First-principles data

| Formula | Symmetry | System | Theory | Remark | Calculated E_gap [eV] | lab value |
|---|---|---|---|---|---|---|
| TaV₂ZrSi₈ | C222 | - | DFT-PBE | - | 0.00 | - |
| Ga₃B₃As₂Sb₄ | Cm | - | HSEsol | doubtful: the step to a band edge, which was taken from another method's bands, may not hold here | 0.00 | - |
| AlInO₃ | R3c | (112̄0)-plane biaxial strain: +1.5% | DFT-PBEsol | - | 2.35 | - |
| antifluorite potassium telluride | - | P = 3 GPa | DFT (LDA) | - | 2.26 | - |
| Pb₂ScSbO₆ | P4/mmm | uniaxially strained by -3% along [110] | DFT-HSE06 | - | 3.18 | - |
| MnO₂ (manganese dioxide) | Pa3̄ | FM state | DFT-PBE | - | 0.00 | MnO2 (pyrolusite, P42/mnm): band gap = 0.25 eV |
| TiZr₂HfO₈ | Pm | - | DFT-r2SCAN | - | 2.71 | - |
| Au₆CSi₂ | P6̄2m | P = 16 GPa | DFT-PBEsol | - | 0.00 | - |